Relaxed structures from a DFT study of the gas-phase oxidative addition RhH(PF3)3 + HI → RhH2I(PF3)3

They can include metastable forms and fragments. Learned potentials proposed many of the starting structures.

A free molecule (9 F, 2 H, 1 I, 3 P and 1 Rh atoms, singlet), relaxed in ωB97X-D3(BJ):
16
pbc="F F F"
Rh 0.142 0.232 0.25
F 0.103 -2.659 1.759
P 0.31 -1.137 1.967
F 1.654 -1.156 2.725
F -0.65 -0.916 3.167
F -1.032 -2.57 -1.024
P -1.132 -1.026 -1.128
F -2.681 -0.88 -1.043
F -0.96 -0.854 -2.659
F -0.477 3.234 -0.779
P 0.438 2.005 -1.024
F 1.813 2.701 -0.954
F 0.282 1.881 -2.561
H -1.096 0.913 0.912
H 0.975 1.141 1.24
I 2.312 -0.908 -0.849

The reactants' complex (9 F, 2 H, 1 I, 3 P and 1 Rh atoms, singlet), relaxed in ωB97X-D3(BJ):
16
pbc="F F F"
Rh -0.123 -0.323 -0.223
F 0.886 1.657 -2.546
P 1.376 0.741 -1.379
F 2.474 -0.038 -2.19
F 2.328 1.776 -0.683
F 0.225 1.853 2.183
P 0.462 0.362 1.798
F 1.955 0.247 2.247
F -0.192 -0.304 3.052
F -2.874 1.035 -1.146
P -2.255 0.054 -0.1
F -2.871 0.708 1.188
F -3.302 -1.102 -0.273
H -0.581 -0.707 -1.703
I 0.499 -2.94 0.188
H 1.992 -3.02 -0.414
